Compound & Symmetry & Method & Result \\
\hline
tetragonal Y$_{2}$ScAuN & P4/mmm & r²SCAN & interband part of Im ε(ω) at a photon energy of 3 eV 8.2; interband part of Im ε(ω) at a photon energy of 5 eV 6.7 \\
orthorhombic Cu$_{3}$TaTe$_{2}$Se$_{2}$ & Cmm2 & HSE & theoretical smallest direct gap 2.37 eV; bandgap calculated with spin–orbit coupling (SOC) 1.74 eV; theoretical direct band gap with SOC 2.36 eV \\
LaY3Se6 & P21/m & r2SCAN+rVV10 shifted to the HSE06 gap & index of refraction at 589 nm along a principal axis tilted 25° from a 2.93; refractive index n along [010] at λ = 589 nm 2.95; 589 nm refractive index for polarization 44° off the c-axis 2.98 \\
monoclinic thallium hafnium tin telluride (Tl₂HfSnTe₄) & P2/m, no. 10 & r2SCAN+rVV10 & minimum Hf–Te interatomic distance 2.89 Å; minimum Sn–Te interatomic distance 3.09 Å; minimum Tl–Te interatomic distance 3.33 Å \\
FeTiO3 & P1 & r2SCAN+U & B/G 2.78; P-wave velocity V$_{P}$ 7.59 km s⁻¹; S-wave velocity V$_{S}$ 3.75 km s⁻¹; Debye-averaged speed of sound 4.21 km s⁻¹; Debye temperature θ$_{D}$ 570 K; κ$_{min}$ 1.7 W m-1 K-1 \\
triclinic CuVP$_{2}$S$_{6}$ & P1 & r2SCAN+rVV10 & second-order elastic constant C$_{45}$ 0.1 GPa; second-order elastic constant C$_{46}$ 0.9 GPa; second-order elastic constant C$_{56}$ 0.1 GPa \\
tetragonal Ti$_{3}$Co$_{4}$Sn & P4/mmm & r²SCAN & average volume per atom 14 Å³ per atom \\
CrNb4C2S4 & P2/m & r²SCAN & S 3p-band center vs. E$_{F}$ (occupied states) -4.55 eV \\
triclinic C$_{32}$H$_{36}$Br$_{2}$N$_{4}$ & P$\bar{1}$ & r2SCAN+rVV10 & minimum H–N interatomic distance 1.05 Å; minimum C–H interatomic distance 1.08 Å; minimum C–N interatomic distance 1.35 Å; smallest carbon–carbon separation d$_{min}$ 1.37 Å; minimum C–Br interatomic distance 1.88 Å \\
BaPb2GeCl8 & P2/m & r2SCAN+rVV10 & V$_{zz}$ at the Ba nucleus 2.19 ×10²¹ V/m²; EFG asymmetry (Ba) 0.86; magnitude of e²qQ/h at the Ba site 12.5 MHz; highest-frequency Ba NQR line 6.99 MHz; V$_{zz}$ at the Pb nucleus 7.35 ×10²¹ V/m²; EFG asymmetry (Pb) 0.76 \\
C14H18O6 & P-1 & r2SCAN+SOC & spin splitting of the valence band 0.00 meV; coefficient α of the SOC-induced valence-band spin splitting 0.00 eV Å; conduction-band spin splitting 0.00 meV; SOC-induced spin-splitting parameter α (conduction band) 0.00 eV Å \\
tetragonal SrPdCuSi$_{2}$ & I$\bar{4}$m2 & r²SCAN & modulus of rigidity 51.9 GPa; modulus of elasticity 132 GPa; Poisson's ratio σ 0.28; volumetric mass density 5.82 g/cc; bulk modulus −V(∂P/∂V) 98.3 GPa; universal anisotropic index 0.20 \\
cubic NpSi$_{3}$ & Pm$\bar{3}$m & r²SCAN & average Np Bader charge 1.00 e; average Si Bader charge -0.33 e \\
tetragonal TiCoAl$_{2}$ & P4/mmm & r²SCAN & Ti 3d orbital occupancy per atom 3.0; Ti 3d-band center vs. E$_{F}$ (occupied states) -1.40 eV; Co 3d orbital occupancy per atom 8.1; Co 3d-band center vs. E$_{F}$ (occupied states) -1.98 eV; Al 3p orbital occupancy per atom 2.4; Al 3p-band center vs. E$_{F}$ (occupied states) -3.65 eV \\
trigonal Ag$_{3}$Zn$_{7}$Ga & P3m1 & r²SCAN & formation energy per atom 0.1 eV/atom \\
C11H17NO3 & P1 & r2SCAN+rVV10 & formation energy per atom -0.2 eV/atom \\
monoclinic KTlAgF$_{6}$ & C2 & r2SCAN shifted to the HSE06 gap & 589 nm refractive index for polarization 35° off the c-axis 1.46; index of refraction at 589 nm along a principal axis tilted 37° from a 1.58; refractive index n along [010] at λ = 589 nm 1.61 \\
CuTa4Se8 & P63/mmc & r²SCAN & plasma frequency ω$_{p}$ 2.03 eV; r.m.s. Fermi speed 3.02 ×10⁵ m/s; product of resistivity and mean free path 36.8 ×10⁻¹⁶ Ω m²; lowest free-carrier plasma energy 0.85 eV; highest plasma frequency ω$_{p}$ in any direction 2.41 eV; ρλ along the most favorable axis 26.3 ×10⁻¹⁶ Ω m² \\
monoclinic Pt$_{6}$B & C2/c & r²SCAN & V$_{zz}$ at the B nucleus 0.04 ×10²¹ V/m² \\
tetragonal Sc$_{2}$HfAs$_{2}$ & P4/mbm & r²SCAN & density of states at the Fermi level with spin-orbit coupling 0.45 per eV per atom \\
orthorhombic Ba$_{3}$Zn & Pnma & r²SCAN & theoretical band gap 0.0 eV \\
tetragonal RaSrSmCu$_{3}$O$_{6}$ & P4mm & r²SCAN & net magnetic moment excluding 4f moments 0.00 μB per formula unit \\
triclinic C$_{17}$H$_{18}$O$_{3}$ & P$\bar{1}$ & r2SCAN+rVV10 & average C Bader charge 0.16 e; average H Bader charge 0.05 e; average O Bader charge -1.18 e \\
monoclinic Tl$_{2}$PaBr$_{4}$Cl$_{2}$ & C2/m & r2SCAN+rVV10 & effective hole mass along a direction tilted 3° from the normal to the a–b plane 47 m_0; effective mass of holes in the b direction 50 m_0 \\